Relaxed structures from a DFT study of Ge on Se's site in MgZn7Se8 (F-43m)

They can include metastable forms and reference structures, such as a clean host or a free molecule. Learned potentials proposed many of the starting structures, and made any amorphous part.

A periodic cell (GeMg4Se31Zn28, charge -2), relaxed in r2SCAN:
64
Lattice="0 11.4043 0 -11.4043 0 0 0 0 11.4043" pbc="T T T"
Zn -2.821 2.865 0.023
Zn -2.872 8.535 0.016
Zn -8.543 8.584 0.025
Zn -8.667 2.738 0.154
Ge -10.038 1.365 1.4
Se -4.279 1.44 1.424
Se -1.447 4.32 1.441
Se -9.966 7.124 1.423
Se -4.26 7.149 1.45
Se -1.487 9.918 1.44
Se -7.085 9.96 1.437
Se -7.13 4.277 1.461
Zn -8.63 0.127 2.741
Zn -11.283 2.765 2.742
Zn -2.811 0.033 2.843
Zn -2.855 5.722 2.838
Zn -11.37 8.594 2.843
Zn -5.688 8.553 2.84
Zn -5.721 2.876 2.867
Zn -8.532 5.683 2.869
Se -1.448 7.182 4.227
Se -4.224 9.957 4.227
Se -7.122 1.469 4.273
Se -1.43 1.457 4.293
Se -9.938 4.279 4.271
Se -4.257 4.296 4.292
Se -7.113 7.151 4.291
Se -9.949 9.981 4.29
Zn -11.388 0.019 5.67
Zn -2.847 2.825 5.712
Zn -8.535 2.871 5.68
Zn -5.705 5.705 5.709
Mg -0.003 5.71 5.691
Zn -8.581 8.566 5.708
Zn -2.835 8.57 5.684
Mg -5.694 11.402 5.692
Se -9.963 1.445 7.129
Se -7.116 4.292 7.146
Se -4.261 7.146 7.125
Se -9.943 7.151 7.15
Se -1.417 9.989 7.116
Se -4.259 1.463 7.153
Se -1.457 4.25 7.159
Se -7.155 9.951 7.159
Zn -2.876 0.001 8.526
Zn -0.001 8.529 8.527
Zn -8.539 0.021 8.581
Zn -5.713 2.824 8.567
Zn -11.383 2.87 8.583
Zn -8.582 5.7 8.567
Zn -2.847 5.694 8.559
Zn -5.711 8.563 8.558
Se -1.506 1.466 9.891
Se -4.239 4.24 9.941
Se -7.164 7.169 9.941
Se -9.94 9.898 9.892
Se -7.113 1.444 9.975
Se -9.958 4.295 9.977
Se -1.43 7.132 9.974
Se -4.273 9.978 9.972
Mg -0.019 11.385 11.343
Zn -5.73 0.003 11.4
Mg -5.707 5.699 11.394
Zn -0.001 5.673 11.402

A periodic cell (GeMg4Se31Zn28), relaxed in r2SCAN:
64
Lattice="0 11.4043 0 -11.4043 0 0 0 0 11.4043" pbc="T T T"
Zn -5.741 0.006 0.02
Zn -8.584 8.59 0.022
Zn -2.819 8.593 0.008
Zn -8.552 2.942 0.058
Mg -0.048 0.203 0.199
Se -4.267 1.414 1.41
Se -6.987 4.316 1.404
Se -1.574 4.342 1.353
Se -9.989 7.106 1.415
Se -4.234 7.23 1.461
Se -7.159 9.995 1.464
Se -1.439 9.967 1.507
Ge -9.716 1.816 1.813
Zn -0.488 2.529 2.524
Zn -8.506 5.642 2.752
Zn -8.548 0.067 2.943
Zn -5.662 2.857 2.853
Zn -2.902 5.748 2.872
Zn -11.372 8.545 2.874
Zn -5.766 8.524 2.866
Zn -2.94 11.338 2.888
Se -9.874 3.863 3.863
Se -1.402 7.109 4.243
Se -6.981 1.409 4.315
Se -1.564 1.363 4.344
Se -4.273 4.3 4.298
Se -7.189 7.083 4.277
Se -4.257 9.844 4.28
Se -9.956 9.957 4.308
Mg -11.292 5.507 5.502
Zn -8.507 2.747 5.644
Zn -5.732 5.696 5.704
Zn -8.576 8.524 5.734
Zn -2.806 8.492 5.727
Zn -0.003 11.374 5.686
Zn -2.897 2.87 5.751
Mg -5.619 11.327 5.799
Se -9.985 1.417 7.104
Se -7.193 4.276 7.082
Se -1.401 4.253 7.105
Se -10.009 7.108 7.103
Se -4.297 7.131 7.13
Se -1.42 9.975 7.141
Se -4.228 1.462 7.228
Se -7.2 9.937 7.198
Zn -5.773 2.848 8.524
Zn -11.373 2.874 8.539
Zn -8.58 5.732 8.523
Zn -2.809 5.721 8.499
Zn -8.58 0.018 8.593
Zn -2.818 -0.001 8.595
Zn -11.39 8.58 8.582
Zn -5.712 8.574 8.577
Se -4.271 4.28 9.836
Se -7.206 7.201 9.934
Se -7.158 1.461 10.003
Se -1.44 1.512 9.959
Se -9.965 4.315 9.951
Se -1.426 7.149 9.97
Se -4.274 9.999 9.999
Se -10.009 10.061 10.059
Zn -2.953 2.885 11.328
Mg -5.627 5.801 11.326
Zn -0.012 5.688 11.377

A periodic cell (GeMg4Se31Zn28, net moment 2 μB), relaxed in r2SCAN:
64
Lattice="0 11.4043 0 -11.4043 0 0 0 0 11.4043" pbc="T T T"
Zn -5.714 0.02 0.005
Zn -2.846 2.856 0.007
Zn -11.384 5.691 0.005
Zn -8.548 8.559 0.006
Zn -2.841 8.564 0.018
Mg -0.007 11.398 0.008
Se -4.27 1.434 1.43
Se -7.129 4.276 1.421
Se -1.401 4.258 1.438
Se -9.97 7.134 1.43
Se -7.147 10.003 1.438
Ge -9.829 1.575 1.484
Se -4.231 7.173 1.471
Se -1.449 9.956 1.477
Zn -5.712 2.874 2.829
Zn -8.53 5.693 2.828
Zn -2.864 -0.001 2.862
Zn -0.039 2.783 2.925
Zn -2.846 5.692 2.856
Zn -0.001 8.54 2.862
Zn -5.712 8.558 2.856
Zn -8.621 11.366 2.925
Se -7.166 1.472 4.233
Se -9.932 4.238 4.233
Se -1.466 1.406 4.332
Se -4.274 4.277 4.274
Se -7.127 7.13 4.275
Se -1.462 7.156 4.25
Se -9.999 9.939 4.332
Se -4.248 9.942 4.251
Mg -5.698 0.013 5.698
Zn -8.548 2.857 5.713
Zn -2.865 2.868 5.73
Mg -11.392 5.706 5.698
Zn -5.692 5.713 5.701
Zn -8.537 8.539 5.73
Zn -2.851 8.553 5.713
Zn -0.005 11.4 5.74
Se -9.97 1.434 7.135
Se -7.114 4.291 7.123
Se -4.269 7.135 7.138
Se -4.234 1.457 7.164
Se -1.447 4.259 7.159
Se -9.948 7.171 7.165
Se -7.145 9.957 7.159
Se -1.43 9.975 7.153
Zn -5.674 2.868 8.538
Zn -8.537 5.73 8.538
Zn -8.527 0.02 8.558
Zn -2.846 0.008 8.575
Zn -11.385 2.877 8.558
Zn -2.831 5.715 8.562
Zn -11.397 8.559 8.575
Zn -5.689 8.573 8.562
Se -7.083 1.448 9.939
Se -9.957 4.322 9.939
Se -4.223 4.255 9.944
Se -7.149 7.181 9.944
Se -1.439 1.479 9.952
Se -1.414 7.138 9.997
Se -9.926 9.966 9.951
Se -4.267 9.991 9.997
Zn -8.556 2.848 11.349
Mg -5.672 5.732 11.389

A periodic cell (GeMg4Se31Zn28, charge +2), relaxed in r2SCAN:
64
Lattice="0 11.4043 0 -11.4043 0 0 0 0 11.4043" pbc="T T T"
Zn -5.628 0.036 0.027
Zn -2.876 2.842 0.033
Zn -11.323 5.74 0.035
Mg -5.772 5.667 0.012
Zn -8.444 8.57 0.124
Zn -2.959 8.558 0.185
Ge -9.539 0.779 0.777
Se -7.275 4.169 1.4
Se -1.414 4.315 1.406
Se -4.27 1.47 1.471
Se -4.297 7.1 1.508
Se -9.948 7.172 1.453
Se -6.975 9.969 1.489
Se -1.431 9.988 1.487
Zn -2.871 0.032 2.847
Zn -5.805 2.841 2.845
Zn -8.515 5.715 2.818
Zn -8.685 11.223 2.84
Zn -2.878 5.693 2.893
Zn -0.022 8.525 2.873
Zn -5.628 8.53 2.962
Zn -0.302 3.155 3.163
Se -7.284 1.404 4.164
Se -9.896 4.246 4.239
Se -1.418 1.406 4.319
Se -4.324 4.256 4.258
Se -7.12 7.124 4.303
Se -1.472 7.159 4.275
Se -10.02 9.912 4.349
Se -4.196 9.979 4.291
Zn -11.326 0.031 5.744
Mg -5.769 0.018 5.657
Zn -8.517 2.822 5.715
Zn -2.874 2.893 5.704
Mg -11.363 5.711 5.704
Zn -5.673 5.717 5.72
Zn -8.5 8.585 5.722
Zn -2.843 8.576 5.739
Se -4.292 1.505 7.095
Se -7.12 4.307 7.121
Se -9.951 1.46 7.164
Se -1.466 4.283 7.159
Se -9.886 7.175 7.174
Se -4.252 7.159 7.157
Se -7.153 9.968 7.209
Se -1.408 10.07 7.219
Zn -0.242 8.26 8.273
Zn -0.018 2.877 8.528
Zn -5.622 2.962 8.524
Zn -8.441 0.126 8.557
Zn -2.958 0.178 8.558
Zn -8.506 5.712 8.589
Zn -2.845 5.738 8.578
Zn -5.672 8.575 8.58
Se -6.965 1.492 9.947
Se -10.013 4.341 9.921
Se -1.431 1.491 9.982
Se -4.196 4.295 9.979
Se -7.164 7.216 9.963
Se -4.213 10.008 10.008
Se -1.413 7.217 10.078
Se -9.721 10.415 10.399
Mg -0.859 10.5 10.501
Zn -8.661 2.826 11.226

A periodic cell (GeMg4Se31Zn28, charge +2, net moment 2 μB), relaxed in r2SCAN with forces of up to 0.12 eV/Å left:
64
Lattice="0 11.4043 0 -11.4043 0 0 0 0 11.4043" pbc="T T T"
Zn -5.635 0.025 0.027
Zn -2.884 2.848 0.029
Zn -11.321 5.726 0.033
Mg -5.765 5.677 0
Zn -8.453 8.568 0.11
Zn -2.961 8.527 0.162
Ge -9.916 0.788 0.789
Se -1.423 4.313 1.401
Se -9.947 7.168 1.447
Se -4.274 1.466 1.465
Se -7.227 4.192 1.453
Se -4.301 7.091 1.509
Se -6.965 9.946 1.474
Se -1.478 9.942 1.504
Zn -8.531 5.726 2.84
Zn -8.494 11.296 2.807
Zn -2.882 0.029 2.851
Zn -5.727 2.874 2.874
Zn -2.853 5.714 2.889
Zn -0.003 8.531 2.877
Zn -5.634 8.519 2.96
Zn -0.304 3.105 3.118
Se -7.233 1.459 4.183
Se -9.916 4.225 4.221
Se -1.431 1.398 4.323
Se -4.28 4.288 4.289
Se -7.127 7.125 4.308
Se -1.453 7.172 4.279
Se -9.977 9.989 4.266
Se -4.205 9.969 4.291
Zn -11.316 0.027 5.728
Mg -5.766 0.005 5.664
Zn -8.532 2.841 5.727
Zn -2.855 2.89 5.727
Mg -11.362 5.708 5.7
Zn -5.681 5.726 5.73
Zn -8.523 8.597 5.694
Zn -2.842 8.57 5.739
Se -4.306 1.507 7.09
Se -7.129 4.309 7.123
Se -9.948 1.453 7.164
Se -1.452 4.29 7.169
Se -9.896 7.181 7.175
Se -4.257 7.16 7.159
Se -7.169 9.963 7.202
Se -1.402 10.063 7.187
Zn -0.235 8.291 8.301
Zn -2.966 0.149 8.518
Zn -0.007 2.876 8.53
Zn -5.638 2.956 8.522
Zn -8.45 0.111 8.561
Zn -8.529 5.688 8.597
Zn -2.847 5.736 8.578
Zn -5.681 8.576 8.579
Se -6.967 1.473 9.945
Se -1.489 1.508 9.926
Se -9.983 4.268 9.988
Se -4.21 4.291 9.969
Se -7.178 7.207 9.955
Se -4.214 10.001 9.998
Se -1.41 7.19 10.07
Se -9.748 10.387 10.377
Mg -0.85 10.579 10.57
Zn -8.486 2.814 11.296

A periodic cell (GeMg4Se31Zn28, charge +4), relaxed in r2SCAN:
64
Lattice="0 11.4043 0 -11.4043 0 0 0 0 11.4043" pbc="T T T"
Mg -5.679 5.725 0.004
Se -4.277 1.46 1.399
Se -1.449 4.319 1.356
Se -9.945 7.125 1.4
Se -7.085 9.954 1.352
Se -7.163 4.243 1.452
Se -4.218 7.189 1.475
Se -1.407 9.997 1.63
Ge -11.129 0.275 2.529
Zn -5.68 2.859 2.813
Zn -8.545 5.725 2.814
Zn -2.833 5.731 2.844
Zn -5.674 8.574 2.845
Zn -3.062 0.025 2.882
Zn -11.379 8.341 2.883
Zn -0.325 3.261 3.127
Zn -8.149 11.081 3.121
Se -1.377 1.357 4.234
Se -7.174 1.516 4.211
Se -9.89 4.233 4.212
Se -4.277 4.307 4.226
Se -7.097 7.128 4.228
Se -10.048 10.025 4.234
Se -1.473 7.142 4.288
Se -4.262 9.932 4.289
Mg -5.704 0.05 5.686
Zn -8.538 2.867 5.743
Mg -11.354 5.703 5.687
Zn -5.673 5.731 5.7
Zn -2.849 8.556 5.742
Zn -11.386 0.017 5.891
Zn -3.014 3.096 5.873
Zn -8.311 8.394 5.87
Se -9.942 1.461 7.142
Se -4.243 1.495 7.129
Se -7.104 4.3 7.096
Se -4.26 7.145 7.136
Se -9.908 7.162 7.13
Se -1.405 4.277 7.172
Se -7.127 9.998 7.172
Se -1.418 9.987 7.176
Zn -8.549 0.033 8.539
Zn -2.84 0.117 8.514
Zn -11.369 2.856 8.539
Zn -5.675 2.904 8.528
Zn -8.501 5.729 8.528
Zn -2.825 5.737 8.546
Zn -11.286 8.565 8.513
Zn -5.668 8.579 8.547
Se -7.078 1.422 9.934
Se -9.983 4.327 9.936
Se -4.226 4.287 9.923
Se -7.118 7.177 9.923
Se -1.44 1.534 9.954
Se -1.353 7.179 9.96
Se -9.872 9.965 9.954
Se -4.226 10.051 9.961
Mg -0.649 10.756 10.748
Zn -8.239 3.166 11.042
Zn -3.035 8.368 11.203
Zn -5.672 0.038 11.4
Zn -2.903 2.874 11.37
Zn -11.367 5.732 11.401
Zn -8.533 8.501 11.369

A periodic cell (GeMg4Se31Zn28, charge -1, net moment 1 μB), relaxed in r2SCAN:
64
Lattice="0 11.4043 0 -11.4043 0 0 0 0 11.4043" pbc="T T T"
Mg -11.38 0.026 0.03
Zn -2.87 2.878 0.005
Zn -8.526 8.538 0.007
Zn -2.829 8.577 0.018
Se -4.283 1.429 1.422
Se -7.15 4.256 1.431
Se -1.478 4.326 1.422
Se -9.977 7.124 1.422
Se -4.233 7.172 1.442
Se -7.078 9.928 1.424
Ge -9.864 1.543 1.524
Se -1.445 9.961 1.483
Zn -0.046 2.77 2.739
Zn -8.634 11.363 2.74
Zn -5.743 2.85 2.849
Zn -8.558 5.662 2.848
Zn -2.848 0.025 2.875
Zn -2.88 5.72 2.86
Zn -5.685 8.524 2.861
Zn -11.381 8.56 2.875
Se -7.171 1.431 4.23
Se -9.976 4.234 4.23
Se -1.466 7.17 4.246
Se -4.236 9.939 4.247
Se -1.463 1.453 4.312
Se -4.289 4.276 4.275
Se -7.132 7.116 4.274
Se -9.952 9.944 4.312
Zn -11.393 0.014 5.67
Mg -5.704 0.006 5.691
Zn -8.565 2.842 5.663
Zn -2.88 2.852 5.724
Mg -11.399 5.701 5.691
Zn -5.71 5.697 5.698
Zn -8.554 8.525 5.725
Zn -2.834 8.572 5.72
Se -9.977 1.429 7.123
Se -7.135 4.272 7.105
Se -4.273 7.134 7.121
Se -1.404 10.002 7.133
Se -4.236 1.442 7.168
Se -1.465 4.255 7.158
Se -9.965 7.17 7.168
Se -7.151 9.941 7.158
Zn -5.7 2.846 8.52
Zn -8.561 5.708 8.521
Zn -8.528 0.019 8.551
Zn -2.823 0.016 8.575
Zn -11.387 2.878 8.551
Zn -2.838 5.72 8.558
Zn -11.391 8.582 8.575
Zn -5.686 8.569 8.558
Se -7.09 1.442 9.936
Se -9.966 4.318 9.937
Se -4.249 4.254 9.916
Se -7.152 7.158 9.917
Se -1.444 1.49 9.958
Se -1.415 7.15 9.982
Se -9.916 9.962 9.958
Se -4.257 9.992 9.982
Zn -5.724 0.004 11.398
Zn -8.619 2.789 11.383
Mg -5.698 5.707 11.397
Zn 0 5.684 11.399

A periodic cell (GeMg4Se31Zn28, charge +1, net moment 1 μB), relaxed in r2SCAN:
64
Lattice="0 11.4043 0 -11.4043 0 0 0 0 11.4043" pbc="T T T"
Mg -0.072 0.076 0.113
Zn -8.417 2.967 0.051
Se -4.269 1.409 1.407
Se -1.526 4.299 1.382
Se -6.948 4.37 1.402
Se -9.982 7.111 1.411
Se -7.166 10 1.423
Se -4.223 7.229 1.458
Se -1.454 9.958 1.521
Ge -9.723 1.947 1.827
Zn -0.507 2.546 2.7
Zn -8.482 5.681 2.745
Zn -5.633 2.885 2.82
Zn -2.9 5.732 2.867
Zn -11.391 8.519 2.861
Zn -5.76 8.521 2.862
Zn -2.958 11.332 2.886
Zn -8.504 11.349 2.966
Se -9.867 3.905 3.861
Se -7.058 1.453 4.231
Se -1.422 7.112 4.24
Se -4.277 4.297 4.307
Se -7.186 7.103 4.279
Se -4.281 9.855 4.274
Se -9.995 9.971 4.295
Se -1.604 1.327 4.402
Mg -11.321 5.537 5.527
Zn -8.522 2.782 5.666
Zn -5.732 5.71 5.71
Zn -8.579 8.529 5.738
Zn -2.821 8.504 5.721
Mg -5.669 11.355 5.746
Zn -0.012 11.374 5.737
Zn -2.918 2.883 5.79
Se -9.981 1.429 7.106
Se -1.397 4.245 7.123
Se -7.184 4.276 7.086
Se -10.006 7.106 7.108
Se -4.291 7.129 7.128
Se -4.26 1.447 7.216
Se -7.209 9.958 7.175
Se -1.429 9.96 7.156
Zn -5.755 2.864 8.527
Zn -8.584 5.715 8.53
Zn -2.81 5.716 8.505
Zn -5.717 8.583 8.54
Zn -8.58 0.023 8.582
Zn -11.37 2.869 8.553
Zn -0.006 8.545 8.583
Zn -2.832 11.398 8.592
Se -4.247 4.266 9.85
Se -7.201 7.202 9.906
Se -7.146 1.459 9.987
Se -1.437 1.505 9.966
Se -9.945 4.275 9.992
Se -1.423 7.122 9.992
Se -9.992 10.026 10.017
Se -4.283 9.991 9.991
Zn -2.934 2.879 11.348
Mg -5.598 5.829 11.287
Zn -5.729 0.02 11.395
Zn -11.396 5.674 11.389
Zn -8.586 8.565 11.395
Zn -2.82 8.592 11.403

A periodic cell (GeMg4Se31Zn28, charge +3, net moment 1 μB), relaxed in r2SCAN:
64
Lattice="0 11.4043 0 -11.4043 0 0 0 0 11.4043" pbc="T T T"
Zn -5.577 0.026 0.024
Zn -2.859 2.831 0.032
Zn -11.348 5.733 0.038
Mg -5.744 5.68 0.01
Zn -8.451 8.491 0.102
Zn -2.955 8.564 0.192
Ge -9.383 0.609 0.612
Se -7.236 4.197 1.446
Se -1.442 4.33 1.411
Se -9.965 7.159 1.448
Se -7.006 9.976 1.438
Se -4.268 1.47 1.467
Se -4.31 7.129 1.518
Se -1.414 10.003 1.468
Zn -2.858 0.031 2.836
Zn -8.551 5.727 2.837
Zn -5.735 2.868 2.86
Zn -2.879 5.723 2.907
Zn -0.037 8.525 2.852
Zn -5.645 8.52 2.992
Zn -8.487 11.2 2.962
Zn -0.351 3.161 3.171
Se -7.241 1.458 4.185
Se -9.919 4.234 4.228
Se -1.448 1.409 4.335
Se -4.313 4.287 4.284
Se -7.146 7.125 4.303
Se -1.468 7.181 4.281
Se -10.027 9.954 4.299
Se -4.203 9.987 4.272
Zn -11.35 0.033 5.738
Mg -5.742 0.022 5.667
Zn -8.547 2.845 5.729
Zn -2.878 2.909 5.729
Mg -11.374 5.708 5.7
Zn -5.692 5.73 5.731
Zn -8.526 8.591 5.703
Zn -2.86 8.58 5.737
Se -4.308 1.52 7.124
Se -7.143 4.31 7.125
Se -9.965 1.456 7.151
Se -1.464 4.29 7.177
Se -9.893 7.172 7.168
Se -4.258 7.157 7.155
Se -7.146 9.956 7.178
Se -1.42 10.07 7.215
Zn -0.272 8.235 8.244
Zn -8.446 0.106 8.479
Zn -0.036 2.854 8.525
Zn -5.644 2.988 8.522
Zn -2.957 0.187 8.561
Zn -8.529 5.7 8.592
Zn -2.86 5.735 8.582
Zn -5.673 8.571 8.57
Se -7.154 7.19 9.947
Se -7.003 1.44 9.966
Se -1.415 1.471 9.994
Se -10.022 4.296 9.955
Se -4.203 4.275 9.986
Se -4.209 9.999 9.996
Se -1.423 7.215 10.076
Se -9.73 10.301 10.285
Mg -0.892 10.454 10.452
Zn -8.479 2.955 11.204

A periodic cell (GeMg4Se31Zn28, charge -2), relaxed in r2SCAN:
64
Lattice="0 11.4043 0 -11.4043 0 0 0 0 11.4043" pbc="T T T"
Mg -11.398 0.005 0.007
Zn -5.697 0.009 0.006
Zn -2.871 2.831 0.009
Zn -11.395 5.707 0.006
Zn -8.573 8.532 0.009
Se -4.273 1.416 1.429
Se -7.143 4.259 1.438
Se -1.421 4.268 1.421
Se -9.988 7.13 1.43
Se -7.137 9.983 1.42
Se -9.932 1.474 1.466
Se -4.24 7.164 1.458
Se -1.455 9.947 1.45
Zn -5.697 2.841 2.831
Zn -8.562 5.704 2.83
Zn -2.875 11.384 2.85
Zn -0.016 2.853 2.872
Zn -2.857 5.686 2.878
Zn -5.718 8.546 2.877
Zn -0.019 8.528 2.85
Zn -8.554 11.389 2.87
Se -7.162 1.462 4.24
Se -9.941 4.241 4.242
Se -4.291 4.239 4.243
Se -7.166 7.113 4.241
Se -1.454 7.167 4.221
Se -4.237 9.949 4.221
Se -1.431 1.411 4.274
Se -9.993 9.973 4.273
Zn -8.557 2.844 5.73
Zn -2.853 2.869 5.7
Mg -0.027 5.707 5.7
Zn -8.534 8.551 5.699
Mg -5.697 11.377 5.7
Zn -0.014 11.389 5.727
Zn -5.604 5.802 5.769
Zn -2.958 8.446 5.796
Se -9.984 1.418 7.118
Se -7.139 4.264 7.099
Se -1.415 9.989 7.121
Se -4.237 1.451 7.161
Se -1.416 4.196 7.166
Ge -4.287 7.115 7.158
Se -9.953 7.168 7.16
Se -7.205 9.984 7.165
Zn -8.572 0.011 8.549
Zn -5.696 2.884 8.541
Zn -8.52 5.708 8.54
Zn -2.913 5.759 8.454
Zn -5.641 8.488 8.456
Zn -11.387 2.829 8.552
Zn -0.034 8.555 8.567
Zn -2.849 11.37 8.566
Se -7.124 1.434 9.97
Se -1.452 1.454 9.952
Se -4.213 4.212 9.959
Se -9.968 4.28 9.972
Se -1.397 7.108 10.006
Se -7.192 7.19 9.959
Se -9.949 9.952 9.952
Se -4.294 10.007 10.006
Mg -5.682 5.722 11.349
Zn -8.536 2.867 11.395
Zn -2.851 8.551 11.372

A periodic cell (GeMg4Se31Zn28, atomic moments summing to 1.2 μB), relaxed in r2SCAN:
64
Lattice="0 11.4043 0 -11.4043 0 0 0 0 11.4043" pbc="T T T"
Zn -8.555 2.849 0.006
Zn -2.843 2.832 0.015
Mg -5.699 5.705 0.005
Zn -8.572 8.559 0.016
Zn -2.851 8.551 0.004
Zn -5.709 11.39 0.001
Se -4.28 1.428 1.419
Se -1.431 4.278 1.428
Se -9.976 7.122 1.419
Se -7.126 9.971 1.428
Se -1.443 9.957 1.432
Se -9.942 1.461 1.464
Se -7.157 4.246 1.46
Se -4.242 7.161 1.457
Zn -2.837 0.01 2.823
Zn -11.392 8.563 2.828
Zn -8.542 0.006 2.855
Zn -11.397 2.862 2.855
Zn -5.706 2.852 2.856
Zn -8.552 5.697 2.856
Zn -2.84 5.721 2.861
Zn -5.682 8.561 2.862
Se -1.431 7.188 4.207
Se -4.218 9.977 4.203
Se -1.417 1.433 4.262
Se -7.152 1.458 4.252
Se -9.947 4.253 4.252
Se -4.268 4.287 4.284
Se -7.114 7.131 4.286
Se -9.967 9.983 4.264
Zn -11.388 0.014 5.693
Zn -8.564 2.841 5.698
Zn -2.852 2.836 5.697
Mg -0.023 5.722 5.692
Zn -8.563 8.549 5.7
Zn -2.856 8.557 5.69
Mg -5.683 11.383 5.691
Zn -5.737 5.659 5.754
Se -9.973 1.429 7.13
Ge -4.217 7.185 7.075
Se -1.398 10.007 7.1
Se -4.246 1.451 7.158
Se -7.158 4.245 7.152
Se -1.475 4.25 7.155
Se -9.954 7.158 7.157
Se -7.152 9.93 7.156
Zn -0.018 8.561 8.532
Zn -2.841 11.39 8.533
Zn -5.712 2.821 8.557
Zn -0.012 2.847 8.553
Zn -2.915 5.649 8.59
Zn -8.58 5.695 8.556
Zn -5.751 8.5 8.595
Zn -8.56 11.388 8.555
Se -1.464 1.455 9.94
Se -9.951 9.935 9.94
Se -7.138 1.409 9.982
Se -4.27 4.197 9.979
Se -9.992 4.268 9.981
Se -7.202 7.137 9.977
Se -1.442 7.125 9.96
Se -4.274 9.966 9.963
Mg -11.39 0.013 11.39
Zn -0.014 5.696 11.403

A periodic cell (GeMg4Se31Zn28, charge +2), relaxed in r2SCAN:
64
Lattice="0 11.4043 0 -11.4043 0 0 0 0 11.4043" pbc="T T T"
Mg -0.004 0.007 0.004
Zn -2.815 2.775 0.048
Mg -5.717 5.693 0.049
Zn -8.63 8.527 0.048
Zn -6.016 0.273 0.3
Se -9.949 1.472 1.449
Se -1.428 4.281 1.41
Se -10.043 7.114 1.424
Se -4.226 7.166 1.43
Se -1.501 9.947 1.414
Se -4.266 1.389 1.469
Se -7.196 4.237 1.468
Se -7.124 9.915 1.451
Zn -8.56 0.019 2.832
Zn -11.384 2.884 2.841
Zn -5.721 2.854 2.839
Zn -8.605 5.699 2.825
Zn -2.826 5.74 2.833
Zn -0.054 8.568 2.831
Zn -5.605 8.552 2.876
Zn -2.835 11.358 2.894
Se -7.17 1.471 4.233
Se -1.416 1.458 4.238
Se -4.24 4.267 4.244
Se -7.135 7.156 4.238
Se -9.968 9.981 4.204
Se -9.961 4.273 4.263
Se -1.481 7.193 4.251
Se -4.208 9.932 4.298
Zn -6.003 5.393 5.374
Zn -11.284 0.112 5.592
Mg -5.697 0.017 5.674
Zn -2.832 2.825 5.709
Zn -8.549 2.88 5.684
Mg -0.067 5.7 5.71
Zn -8.638 8.526 5.658
Zn -2.729 8.663 5.769
Se -4.241 1.447 7.14
Se -9.973 1.512 7.111
Se -9.952 7.138 7.133
Se -7.263 9.993 7.085
Se -1.189 10.108 7.051
Se -7.1 4.272 7.16
Se -1.562 4.282 7.196
Ge -3.59 7.632 7.797
Zn -2.735 0.016 8.387
Zn -8.651 0.037 8.531
Zn -0.077 2.853 8.527
Zn -8.627 5.666 8.516
Zn -11.307 8.613 8.516
Zn -5.671 2.798 8.553
Zn -3.024 5.497 8.739
Zn -6.262 8.824 8.848
Se -4.039 9.513 9.457
Se -7.157 1.415 9.947
Se -1.485 1.422 9.933
Se -9.998 4.232 9.938
Se -1.342 7.113 9.886
Se -7.269 7.073 10.006
Se -9.919 9.96 9.973
Se -4.33 4.095 10.098
Zn -8.585 2.864 11.399
Zn -11.37 5.631 11.381
Zn -2.761 8.441 11.391

A periodic cell (GeMg4Se31Zn28, charge +2, atomic moments summing to 1.1 μB), relaxed in r2SCAN:
64
Lattice="0 11.4043 0 -11.4043 0 0 0 0 11.4043" pbc="T T T"
Mg -0.02 0.016 0.004
Zn -8.568 2.839 0.016
Mg -5.709 5.693 0.007
Zn -2.767 8.457 0.01
Zn -8.633 8.555 0.042
Zn -11.325 5.6 0.067
Zn -5.959 0.229 0.238
Se -4.247 1.422 1.413
Se -1.431 4.256 1.446
Se -4.238 7.156 1.432
Se -7.133 9.94 1.44
Se -1.492 9.949 1.437
Se -9.945 1.449 1.454
Se -7.167 4.235 1.456
Se -9.999 7.115 1.461
Zn -5.716 2.83 2.83
Zn -8.575 5.681 2.84
Zn -2.854 5.721 2.825
Zn -5.655 8.529 2.838
Zn -0.045 8.556 2.831
Zn -8.578 0 2.851
Zn -11.387 2.834 2.853
Zn -2.847 11.38 2.87
Se -7.176 1.462 4.227
Se -9.946 4.24 4.244
Se -9.997 9.968 4.224
Se -1.439 1.44 4.262
Se -4.26 4.261 4.257
Se -7.139 7.153 4.256
Se -1.492 7.169 4.255
Se -4.256 9.939 4.257
Zn -6.027 5.389 5.398
Zn -11.346 0.05 5.615
Zn -2.689 8.735 5.645
Mg -5.713 0.019 5.685
Zn -8.582 2.828 5.693
Zn -2.853 2.828 5.724
Mg -0.01 5.699 5.685
Zn -8.637 8.541 5.664
Se -10.012 1.457 7.116
Se -9.947 7.141 7.139
Se -7.295 10.021 7.083
Se -1.259 10.03 7.112
Se -4.238 1.435 7.152
Se -7.143 4.249 7.158
Se -1.494 4.274 7.159
Ge -3.911 7.778 7.769
Zn -2.77 0.008 8.455
Zn -5.654 2.831 8.54
Zn -0.046 2.845 8.55
Zn -8.634 5.664 8.541
Zn -8.64 0.043 8.562
Zn -11.32 8.546 8.567
Zn -6.189 8.616 8.604
Zn -2.692 5.664 8.727
Se -4.084 9.599 9.595
Se -7.131 1.436 9.946
Se -1.494 1.447 9.935
Se -4.25 4.264 9.929
Se -9.985 4.218 9.971
Se -7.289 7.089 10.008
Se -1.253 7.1 10.049
Se -9.941 9.969 9.971
Zn -2.845 2.875 11.38
